According to PBEsol, a neutral Hf monovacancy (VHf) (site 2 of 2) in hafnium zirconium oxide Hf3ZrO8 (P-42m, tetragonal) (supercell size: 24 atoms) (remark: doubtful) has a largest spin moment on one atom of 0.605 μB.

According to PBE, a neutral O vacancy in AgFeC2O6 (R-3) (30-atom cell) (remark: not the ground state) has a theoretical widest gap near the Fermi level of 0.718 eV and a theoretical gap between filled and empty levels of 0.000 eV.

According to PBEsol, Ge at a substitutional site (GeAl) (site 1 of 2) in dhcp Al (P63/mmc, hexagonal) (+2% (0001) epitaxial strain, dopant fraction 1/36) has a lattice constant a of 2.893 Å, a lattice constant c of 9.226 Å, a mean distance from the doped site to its 12 nearest neighbours of 2.882 Å and a change in volume per atom of 0.245 %.

At the PBE level, the (100) surface of KLaHf2O6 (I-42m) (5.7 Å film) shows an electron affinity of 1.1 eV.

At the PBEsol level, the indium gallium aluminum phosphide In5GaAl2P8 (Fmm2, orthorhombic) shows a density of 4.211 g/cm³, a mean distance to the nearest neighbour of 2.427 Å, a lattice constant a of 8.073 Å, a lattice constant b of 8.074 Å, a lattice constant c of 22.88 Å and a mean distance from In to its 4 nearest neighbours of 2.530 Å.

According to PBEsol, Ga2Al2SbAs3 (Fmm2, orthorhombic) has a lattice constant a of 8.193 Å, a lattice constant b of 8.202 Å and a lattice constant c of 11.54 Å.

According to PBEsol, Au substituting for Ni in NiSi3P4 (I-42m) (1 in 4) has a lattice constant a of 5.208 Å, a lattice constant c of 10.36 Å, a mean distance from the doped site to its 4 nearest neighbours of 2.355 Å and a change in volume per atom of 1.892 %.

According to r2SCAN, the (100) surface of magnesium nickel phosphide MgNi2P (Pnma, orthorhombic) (thickness t = 6.4 Å) has a work function of 3.5 eV.

According to PBEsol, B2PN (P-4m2, tetragonal) has a shear modulus (Hill average) of 215.1 GPa, a Young's modulus (Hill average) of 492.9 GPa and an energy of mixing from BN and BP in the F-43m structure of 530.8 meV/atom.

According to PBE, ScTaB4 (Pmmm) (remark: doubtful: it includes the strain energy of another functional's geometry) has a formation energy of -0.9 eV per atom.

At the PBE+D3(BJ) level, a sheet of YZrCl2 (R3m) (1 layer) (remark: doubtful) shows a work function of 4.9 eV.

At the PBEsol level, Cd incorporated on the Na sublattice (CdNa) in sodium beryllium arsenide NaBeAs (P63/mmc, hexagonal) (Cd doping level: 25%) shows a lattice constant a of 3.811 Å, a lattice constant c of 8.802 Å, a mean distance from the doped site to its 12 nearest neighbours of 3.009 Å and a change in volume per atom of -0.781 %.

At the PBEsol level, 3R-CaSi2 (R-3m) (under -1.2% of biaxial strain in the (0001) plane) shows a density of states within about 0.4 eV of the Fermi level of 0.226 states/eV per atom.

At the r2SCAN+D3(BJ) level, NaCuCl2 (P3m1) shows an electron effective mass of 0.35 electron masses.

At the rev-vdW-DF2 level, N incorporated on the O sublattice (NO) (2-fold site) in MoO3-II (P21/m, monoclinic) (N doping level: 16.7%) shows a lattice constant a of 3.960 Å, a lattice constant b of 3.725 Å, a lattice constant c of 7.241 Å, a mean distance from the doped site to its nearest neighbour of 1.833 Å and a change in volume per atom of 1.774 %.

According to PBE, a neutral C vacancy (next to 6 Hf) in Hf3MoC4 (R-3m) (32-atom cell, from the pure elements) (remark: doubtful: it includes the strain energy of another functional's geometry) has a formation energy of 1.5 eV.

At the r2SCAN level, the (110) surface of zinc-blende BP (F-43m) (16.0 Å film) shows a surface energy of 2.1 J/m².

According to HSEsol, MgSnSSe(11-20) surface (R3m, rhombohedral) (thickness t = 7.8 Å) has an electron affinity of 3.2 eV.

According to PBEsol, a neutral Al-on-Ru antisite (AlRu) in LaAlRu intermetallic (Imma, orthorhombic) (+2.25% biaxial strain in the (001) plane of the ordered structure, 24-atom supercell) has a density of states within about 0.4 eV of the Fermi level of 0.694 states/eV per atom.

At the PBEsol level, the (001) surface of manganese selenide MnSe (Fm-3m, cubic) (thickness t = 5.2 Å) (remark: not the ground state) shows a work function of 4.5 eV.

According to optB88-vdW, a two-dimensional (2D) nanosheet of Mo2STe3 (Pmc21, orthorhombic) (1-layer slab) has a theoretical band gap of 1.1 eV.

According to PET-OMat-S (machine-learned potential), the zirconium titanium molybdenum nitride Zr2Ti3MoN6 (Cm, monoclinic) has a bulk modulus of 251 GPa.

According to PBE, a neutral Ni-on-vanadium antisite (Ni_V) in D022 VNi3 (supercell size: 36 atoms) has a mean outward shift of the defect site's first shell of neighbours of 0.002 Å and a largest shift of a host atom of 0.025 Å.

At the PBE level, RuGe (Pm-3m) shows a lattice constant a of 3.035 Å.

At the LDA level, a neutral Sn monovacancy (VSn) (site 2 of 2) in GeSn3Si2N8 (C2, monoclinic) (supercell size: 28 atoms) shows a theoretical widest gap near the Fermi level of 0.527 eV and a theoretical gap between filled and empty levels of 0.000 eV.

According to EAM (force field), CoPtNi intermetallic (P3m1, trigonal) has a volume of 12 Å³ per atom.

At the r2SCAN+rVV10 level, Te (P4/mmm) shows a density of states within about 0.4 eV of the Fermi level of 0.559 states/eV per atom.

At the PBE level, 4H-Ge(0001) surface (P63/mmc, hexagonal) (H-terminated 19.7 Å slab) shows an ionization energy of 4.3 eV.

At the PBEsol level, a thin film exposing the (001) face of CoPt intermetallic (t_film ≈ 9 Å, surface ∥ parent {10-10}_hex, Rh replacing the outermost Pt) shows a work function of 5.0 eV.

At the LDA level, the magnesium zinc oxide Mg4ZnO5 (Immm, orthorhombic) shows a shear modulus (Hill average) of 122.0 GPa, a Young's modulus (Hill average) of 299.0 GPa, a Poisson's ratio (Hill average) of 0.226, a longitudinal speed of sound in a polycrystal of 8.818 km/s and a transverse speed of sound in a polycrystal of 5.248 km/s.

At the r2SCAN level, a neutral O monovacancy (VO) (site 4 of 5) in magnesium zinc oxide MgZn4O5 (R3m, rhombohedral) (pure-element reservoirs, 30-atom supercell) shows a formation energy of 4.1 eV.

At the MACE-MPA-0 (machine-learned potential) level, a neutral P monovacancy (VP) in lanthanum nickel phosphide LaNi2P2 (I4/mmm, tetragonal) (pure-element reservoirs, 25-atom supercell) shows a formation energy of 2.3 eV.